| compound | space group | system | functional | remark | VBM depth below vacuum [eV] |
|---|---|---|---|---|---|
| Zr2TiO6 | P-62m, No. 189 | (10-10) slab | r2SCAN | - | 8.04 |
| NaCaSb | P4/nmm, No. 129 | (1 1 0) slab | r2SCAN | - | 3.29 |
| Rb3Na2SiP3 | Ibam, No. 72 | (0 1 0) slab | r2SCAN | - | 1.63 |
| Ca2Ru3O8 | C2/m, No. 12 | (1 1 1) slab | r2SCAN | - | 5.14 |
| SiCO4 | I-4 | (100) surface | r2SCAN | - | 8.59 |
| CdIn2SiAs4 | I-42m, No. 121 | (1 0 2) slab | r2SCAN+rVV10 | - | 5.20 |
| magnesium orthosilicate | Pbam, No. 55 | (1 1 1) slab | r2SCAN | - | 6.10 |
| MgAl2Se4 | P-3m1, No. 164 | (0001) slab | r2SCAN+rVV10 | - | 5.20 |
| Na4Ga2S5 | P21/c, No. 14 | (1 0 -2) slab | r2SCAN | - | 4.43 |
| PbFCl-type praseodymium oxychloride | P4/nmm, No. 129 | (0 0 1) slab | r2SCAN+rVV10 | 4f levels left out | 7.42 |
| Fe6SeO12 | R-3 | (0001) surface | r2SCAN | - | 6.56 |
| CdBr2Cl3 | P-1, No. 2 | (0 1 -1) slab | r2SCAN+rVV10 | - | 6.40 |
| Y4SbO4I | C2/m, No. 12 | (1 0 0) slab | r2SCAN | - | 4.91 |
| strontium peroxide | Cmmm, No. 65 | (0 1 0) slab | r2SCAN | - | 4.92 |
| Nb2O3I4 | C2/c, No. 15 | (1 0 0) slab | r2SCAN+D4 | - | 5.93 |
| Gd2Ni2O5 | P4/mmm, No. 123 | (1 0 2) slab | r2SCAN+U | - | 5.31 |
| Mo2B2O9 | P21/c, No. 14 | (1 0 -2) slab | r2SCAN | - | 8.32 |
| GaTi2SbO8 | Immm, No. 71 | (1 0 0) slab | r2SCAN | - | 7.79 |
| LiZn2GaSe4 | I-42m, No. 121 | (1 0 2) slab | r2SCAN+rVV10 | - | 5.99 |
| ScRhW3O12 | R-3, No. 148 | (01-12) slab | r2SCAN | - | 7.21 |
| Li3LaAs2 | P-3m1, No. 164 | (0001) slab | r2SCAN | - | 3.33 |
| Re2TcO6 | P-31m, No. 162 | (10-11) slab | r2SCAN | - | 5.14 |
| Al2Ge2O7 | P-1 | (-121) surface | r2SCAN | - | 7.84 |
| Cs3SiTe3 | C2/m, No. 12 | (1 1 0) slab | r2SCAN | - | 3.24 |
| BiICl2 | Cmcm, No. 63 | (0 1 0) slab | r2SCAN+rVV10 | - | 6.80 |
| calcium silicon nitride | Cmce, No. 64 | (0 1 0) slab | r2SCAN | - | 2.23 |
| Mg2(CH2O2N)(BO3) | Ama2, No. 40 | (0 1 0) slab | r2SCAN+rVV10 | - | 6.26 |
| manganese sulfide | P-3m1, No. 164 | (0001) slab | r2SCAN+rVV10 | - | 5.54 |
| BaCa2(AsO4)2 | R-3, No. 148 | (0001) slab | r2SCAN | - | 5.99 |
| antimony phosphate | P4/nmm, No. 129 | (0 0 1) slab | r2SCAN+rVV10 | - | 7.80 |
| Be23Si5N22 | Pmm2 | (010) surface | r2SCAN | - | 5.69 |
| ZnInGaS4 | P21/m, No. 11 | (0 0 1) slab | r2SCAN+rVV10 | - | 7.02 |